DFT results

## α-cristobalite SiO2(101) with 4.9 single silanols per nm², band of the O-H stretch of weakly hydrogen-bonded OH bonded to Hf and Si (one mode per cell) at the reacting site after the step O-HfI3* + NH3 → O-HfI2(NH2)* + HI (earlier: HfI4 binds at O-H and loses I as HI), 1.6 nm² cell
r2SCAN+rVV10 results
remark: the product may have lower forms
⟨d⟩ of the stretching bonds: 0.971 Å
interatomic force constant along the bond axis, from the Cartesian Hessian: 45.3 eV/Å²
hydrogen-bonded H···I separation: 2.88 Å